First-principles data

- FeIr4In3 (space group P4/mmm), -1.2% biaxial strain in the (001) plane: HSE06 electronic DOS in a window of about ±0.2 eV centered on the Fermi energy 0.250 states/eV per atom, DOS spin polarization near E$_F$ -14.38 %, maximum local spin moment 3.747 μ_B
- BiIn$_3$Ag$_8$ (space group R3m, no. 160): SG4 (remark: doubtful: the k-mesh, or the interpolation on it, may be too coarse) electronic DOS in a window of about ±0.4 eV centered on the Fermi energy 0.282 states/eV per atom
- Pt7In (space group Fm-3m), on the lattice of Hg7In: HSE06 electronic DOS in a window of about ±0.2 eV centered on the Fermi energy 1.732 states/eV per atom, elastic constant C$_{11}$ -55.67 GPa, elastic constant C$_{12}$ -24.66 GPa, elastic constant C$_{44}$ -26.48 GPa
- BTe (space group Fmm2), +2.25% shear strain between [010] and [100]: LDA (remark: doubtful) m$_h$* (harmonic average over directions) 0.285 m0
- AlNaSiTe$_4$ (space group I-4, no. 82): PBEsol (remark: without LO-TO splitting) highest optical phonon frequency at Γ 368 cm^-1
- MnBr$_2$ (space group C2/m, no. 12): EV93 total magnetic moment per atom 0.0 μ_B/atom
- RuHfCl$_6$ (space group P-31m, no. 162): r2SCAN+rVV10 (remark: doubtful) average electron effective mass 1.89 m0
- MgCu2-type Ni$_2$Pu: LDA (remark: without LO-TO splitting) highest optical phonon frequency at Γ 321 cm^-1
- WTl$_2$Br$_6$ (space group Fm-3m, no. 225): LDA V/N 27 A^3/atom
- KSrBi (space group P4/nmm): LDA median optical transition energy E$_{med}$ 2.713 eV
- Ni$_5$CoPt$_4$ (space group P4/mmm, no. 123): PBEsol B$_0$ 249 GPa
- ZrSiGe$_2$ (space group Pmm2, no. 25): PBEsol frequency of the lowest Γ-point optical mode (negative values denote imaginary frequencies) -112.9 cm^-1
- Bi$_2$Na$_2$O$_2$SSe (space group Cmm2, no. 35), P4mm site ordering: M06-SX calculated bandgap 1.9 eV
- GaLa$_2$Te (space group Cmcm, no. 63): r2SCAN+D4 (remark: doubtful: it includes the strain energy of another functional's geometry) heat of formation -1.3 eV atom⁻¹
- C6H12O6Re2S2 (space group P-1): TASK (remark: doubtful) average electron effective mass 5.99 m0
- Rh$_6$NbTa (space group P4/mmm, no. 123): HSE12 electronic DOS in a window of about ±0.2 eV centered on the Fermi energy 0.288 states/eV per atom